Calculated properties

We ran Stillinger-Weber (force field) on Cd2HgSeTe2 in P3m1, trigonal and found that its lowest zone-center optical phonon frequency (negative if imaginary) is 40.87 cm^-1.
We ran PBEsol on CoNiCu2 in Pmmm, orthorhombic and found that its lowest zone-center optical phonon frequency (negative if imaginary) is 119.2 cm^-1.
We ran PET-OMat-S (machine-learned potential) on In2SeS in Pmn21 (remark: doubtful: it relaxed to a cell whose proportions differ from the given one's by over 8%) and found that its lowest zone-center optical phonon frequency (negative if imaginary) is 36.04 cm^-1.
When Li2CoTiO4 in C2/m, monoclinic is calculated with PBE, the lowest zone-center optical phonon frequency (negative if imaginary) is -73.61 cm^-1.
When Ti2NbCN2 in Imm2 is calculated with MACE-MPA-0 (machine-learned potential), the lowest zone-center optical phonon frequency (negative if imaginary) is 149.4 cm^-1.
When Ga3SbS4 in I4/mmm, tetragonal is calculated with PBEsol, the lowest zone-center optical phonon frequency (negative if imaginary) is 68.94 cm^-1.
We ran EAM (force field) on Fe2PtNi in Pmmm, orthorhombic and found that its lowest zone-center optical phonon frequency (negative if imaginary) is 92.77 cm^-1.
When CdHg2Zn3Se6 in Cm, monoclinic is calculated with MACE-MPA-0 (machine-learned potential), the lowest zone-center optical phonon frequency (negative if imaginary) is 27.35 cm^-1.
We ran MACE-MPA-0 (machine-learned potential) on Pb4SnSe4Te in R3m, rhombohedral and found that its lowest zone-center optical phonon frequency (negative if imaginary) is 28.19 cm^-1.
We ran SevenNet-l3i5+D3(BJ) (machine-learned potential) on Al5GaN6 in P31m, trigonal and found that its lowest zone-center optical phonon frequency (negative if imaginary) is 200.9 cm^-1.
We ran LDA on FeCoTe2 in P-4m2, tetragonal and found that its lowest zone-center optical phonon frequency (negative if imaginary) is 83.92 cm^-1.
When a sheet of SrFI in P4/nmm (2 layers) is calculated with PBE+D3(BJ), the lowest zone-center optical phonon frequency (negative if imaginary) is 16.19 cm^-1.
When Sn2GeSi in R3m, rhombohedral is calculated with PBE, the lowest zone-center optical phonon frequency (negative if imaginary) is 45.76 cm^-1.
We ran PBE on TiSiO4 in Cmmm, orthorhombic and found that its lowest zone-center optical phonon frequency (negative if imaginary) is 68.62 cm^-1.
When BiNbS2Se2 in Pm, monoclinic is calculated with PET-OMat-S+D3(BJ) (machine-learned potential), the lowest zone-center optical phonon frequency (negative if imaginary) is -54.96 cm^-1.
When CdHgZn3S5 in R3m, rhombohedral is calculated with PBEsol, the lowest zone-center optical phonon frequency (negative if imaginary) is 24.83 cm^-1.
We ran SevenNet-l3i5 (machine-learned potential) on VWSi4 in C2/m, monoclinic and found that its lowest zone-center optical phonon frequency (negative if imaginary) is 164.6 cm^-1.
When In2Ga3As5 in Cm, monoclinic is calculated with MACE-MPA-0+D3(BJ) (machine-learned potential), the lowest zone-center optical phonon frequency (negative if imaginary) is 49.26 cm^-1.
When FeAs4 in C2/c is calculated with PET-OMat-S (machine-learned potential), the lowest zone-center optical phonon frequency (negative if imaginary) is 65.35 cm^-1.
We ran PET-OMat-S (machine-learned potential) on Ta3Nb2C5 in Immm and found that its lowest zone-center optical phonon frequency (negative if imaginary) is 85.89 cm^-1.
We ran PBE on In4GaSb5 in Cm, monoclinic and found that its lowest zone-center optical phonon frequency (negative if imaginary) is 34.49 cm^-1.
We ran MEAM (force field) on CoCu3 in C2/c, monoclinic and found that its lowest zone-center optical phonon frequency (negative if imaginary) is 122.7 cm^-1.
We ran PET-OMAD-S (machine-learned potential) on MgZn2S2Se in P3m1, trigonal and found that its lowest zone-center optical phonon frequency (negative if imaginary) is 49.41 cm^-1.
We ran PBE on Na2PdAs2 in Cmcm, orthorhombic and found that its lowest zone-center optical phonon frequency (negative if imaginary) is 22.38 cm^-1.